Task: estimate the DFT (LDA) result for the (001) surface plane of Nb6WMo5 (Immm, No. 71) (6.8 Å film) (remark: doubtful: it includes the strain energy of another functional's geometry).
Answer: surface energy 3.19 J/m2

Task: estimate the TM result for Er substituting for In (4-fold site) in InTe (I4/mcm) (1 in 16) (remark: doubtful).
Answer: net spin moment of the cell 2.652 μB and largest spin moment on one atom 2.572 μB

Task: estimate the DFT (r2SCAN) result for La substituting for Y in YRhSb (F-43m) (1 in 8).
Answer: density of states within about 0.4 eV of the Fermi level 0.879 states/eV per atom

Task: estimate the DFT (r2SCAN) result for the neutral Rb self-interstitial (Rb_i) in Rb3PtO4 (I4/mmm, No. 139) (32-atom cell, from the pure elements).
Answer: formation energy 0.15 eV

Task: estimate the DFT-PBEsol result for Nb2PdSi2 (P4/mbm, No. 127).
Answer: elastic constant C33 272.8 GPa, elastic constant C44 148.8 GPa, Poisson's ratio (Hill average) 0.283, longitudinal speed of sound in a polycrystal 6.645 km/s, transverse speed of sound in a polycrystal 3.657 km/s and elastic Debye temperature 493.0 K

Task: estimate the BEEF-vdW result for NbTa4Mo4 (Imm2, No. 44).
Answer: density of states within about 0.4 eV of the Fermi level 0.820 states/eV per atom and energy of mixing from NbMo8 and NbTa8 in the I4/mmm structure -128.9 meV/atom

Q: What does r²SCAN+rVV10 give for a neutral vacancy on the Te sublattice (V_Te) (next to 3 Mo) in WMoSe2Te2 (Pmm2, No. 25) (24-atom cell)?
A: The mean outward shift of the defect site's first shell of neighbours is -0.074 Å and the largest shift of a host atom is 0.106 Å.

Task: estimate the HISS result for the (110) surface plane of Mg4In2N (I4_1/amd, No. 141) (6.2 Å film).
Answer: density of states within about 0.2 eV of the Fermi level 0.389 states/eV per atom